Computed values

Formula	Space group	Case	Method	Remark	Result	experimental value
CaGa	Pnma	-	DFT (PBEsol)	-	Debye temperature from elastic constants 301.3 K	-
CoFeAs	F-43m	-	DFT (PBEsol)	doubtful: the cell is unstable against strain in DFT	shear modulus (VRH average) 62.64 GPa; VRH-averaged elastic modulus E 169.3 GPa; elastic stiffness c11 276.8 GPa; elastic stiffness c12 146.1 GPa; elastic stiffness c44 60.91 GPa; Poisson's ratio (Hill) 0.351	-
C5H8Te3	C2/c	-	rVV10	-	effective mass of electrons 0.75 m_e	-
Li2BaCrO4	I-42m	on the lattice of Li2SrCrO4	LC-ωPBE	-	bulk modulus K 132 GPa	-
VGa12	Im-3	-	PET-OMat-S (machine-learned potential)	-	isotropic aggregate V_P 3.481 km/s; transverse acoustic velocity v_T in polycrystalline form 1.583 km/s; Debye temperature from elastic constants 204.5 K	-
BaMgIn3	I-4m2	at 1 GPa	r2SCAN+D4	-	density of electronic states g(E) within roughly 0.2 eV on either side of the Fermi level 0.303 states/eV per atom	-
IrCu4Al5	P4/mmm	-	PET-OMat-S (machine-learned potential)	doubtful: it relaxed to a cell whose proportions differ from the given one's by over 8%	frequency of the lowest Γ-point optical mode (negative values denote imaginary frequencies) 64.53 cm^-1	-
cubic LaFeO3	Pm-3m	-	rev-vdW-DF2	-	net magnetic moment μ 0.5 μ_B/atom	LaFeO3 (orthorhombic perovskite, Pnma): saturation moment per atom = 0.0088 μB (single crystal, in a saturating field, weak ferromagnetic moment of canted antiferromagnet, bulk)
pseudobrookite Sc2TiO5	-	-	DFT (PBEsol)	-	effective mass of electrons 3.16 m_e	-
CaCoF6	R-3m	-	LDA+U	-	calculated energy gap 0.6 eV	-
Sr2Ca2Ga3GeN4	Pm	on the lattice of Sr2Ca2Si3GeN4	DFT (PBEsol)	-	density of electronic states g(E) within roughly 0.4 eV on either side of the Fermi level 0.180 states/eV per atom	-
NiAu7	I4/mmm	-	HSE12s	-	volume per atom 17 Å³ per atom	-
Ti3Co2PdSi3	Amm2	-	BLYP	-	E_form -0.6 eV per atom	-
Mn6PtPd	Fm-3m	-	r2SCAN meta-GGA	-	density of electronic states g(E) within roughly 0.2 eV on either side of the Fermi level 0.765 states/eV per atom; electron spin polarization in an energy window around E_F -54.37 %; largest atomic spin magnetic moment 3.844 Bohr magnetons	-
HfAgZn6	P4/mmm	-	DFT-LDA	-	density of electronic states g(E) within roughly 0.2 eV on either side of the Fermi level 0.302 states/eV per atom	-
ordered In0.25Sc0.75N	R3m	-	DFT (PBEsol)	-	shear modulus (VRH average) 45.41 GPa; VRH-averaged elastic modulus E 123.4 GPa; elastic stiffness c11 228.1 GPa; elastic stiffness c12 116.5 GPa; elastic stiffness c13 96.99 GPa	-
HfTiFe3Sb2	R3m	-	HSE06 hybrid DFT	-	calculated density 10.04 g/cm^3; nearest-neighbor distance averaged over all atoms 2.559 angstrom; lattice parameter a 4.200 angstrom; unit-cell parameter c 20.71 angstrom; mean first-shell distance at the Sb site 2.705 angstrom	-
ordered Hf0.2Zr0.8Zn	P4/mmm	+1.6% uniaxial strain along [100]	r2SCAN meta-GGA	-	unit-cell parameter c 16.48 angstrom; calculated density 7.912 g/cm^3; nearest-neighbor distance averaged over all atoms 2.867 angstrom; smallest first-neighbour distance of zinc 2.840 angstrom; distance from zinc to the furthest atom in its first coordination sphere 3.367 angstrom; average transverse strain -0.635 %	-
WFe3	P4/mmm	-	r2SCAN meta-GGA	-	net magnetic moment μ 1.7 μ_B/atom	-
Co9Cu5	Amm2	+1.2% biaxial strain in the (001) plane	DFT (PBEsol)	-	distance from copper to the furthest atom in its first coordination sphere 2.523 angstrom; ε_zz (z normal to the (001) plane) -1.010 %	-
CoRu2PdGe4	Pm	-	rMS-RPBEl	-	net magnetic moment μ 0.1 μ_B/atom	-
V2PdSi2	P4/mbm	-	rev-vdW-DF2	-	density of electronic states g(E) within roughly 0.2 eV on either side of the Fermi level 0.860 states/eV per atom	-
2H delafossite YCuO2	-	-2.4% biaxial strain in the (10-10) plane	MVS	doubtful	hole eff. mass (directional harmonic avg.) 1.707 m_e	-
Ni4Cu5Sn3	P3m1	+0.5% biaxial strain in the (11-20) plane	HSE06 hybrid DFT	-	density of electronic states g(E) within roughly 0.4 eV on either side of the Fermi level 0.328 states/eV per atom; elastic strain energy 0.472 meV atom⁻¹; average in-plane stress (σ_xx + σ_yy)/2 (tensile > 0) 1.107 GPa	-
La2Ir3CuTl4	P-4m2	-	DFT (PBEsol)	without LO-TO splitting	ω_max(Γ) 177 cm^-1	-
AgSeO2F	P21/m	-	PBEsol+D3	-	calculated energy gap 2.4 eV	-
Eu2O2Se	P-3m1	+4.5% uniaxial strain along [11-20]	PBEsol+SOC	-	density of electronic states g(E) within roughly 0.2 eV on either side of the Fermi level 1.827 states/eV per atom; largest atomic spin magnetic moment 6.069 Bohr magnetons; maximum magnitude of the site-projected orbital moment 0.939 Bohr magnetons	-
Mn2FeNi3	P4/mmm	-	DFT (PBEsol)	-	E_form 0.0 eV per atom	-
CaPbSeS	P4mm	-	SevenNet-0 (machine-learned potential)	-	shear modulus (VRH average) 24.24 GPa; VRH-averaged elastic modulus E 62.51 GPa; elastic stiffness c11 80.32 GPa; elastic stiffness c12 46.44 GPa; elastic stiffness c13 21.77 GPa; elastic stiffness c33 104.8 GPa	-
ordered CuAl0.5Ga0.5O2	R-3m	-	r2SCAN meta-GGA	doubtful: two programs disagree under PBEsol	hole eff. mass (directional harmonic avg.) 2.055 m_e	-
In4Al3Sb7	R3m	+1.5% biaxial strain in the (0001) plane	DFT-LDA	doubtful: the gap is so narrow that the bands may be crossed or inverted	calculated smallest direct gap 0.017 eV	-
NbRu5Ge4	P4/mmm	on the lattice of NbRu5Si4	r2SCAN meta-GGA	-	density of electronic states g(E) within roughly 0.2 eV on either side of the Fermi level 0.363 states/eV per atom	-